According to LDA+SOC, HgSnBi2 (space group R3m) (remark: doubtful: it includes the strain energy of another functional's geometry) has a formation energy of 0.1 eV per atom. At the MACE-MPA-0 (machine-learned potential) level, trigonal HfZr2Se6 (space group P-3m1) (remark: doubtful: it relaxed to a cell whose proportions differ from the given one's by over 8%) shows a formation energy of -1.0 eV per atom. At the DFT (PBEsol) level, tetragonal ThGeS (space group I4/mmm) shows a formation energy of -1.5 eV per atom. According to rev-vdW-DF2, orthorhombic Pb2SbNbO6 (space group Pmm2) has a formation energy of -1.8 eV per atom.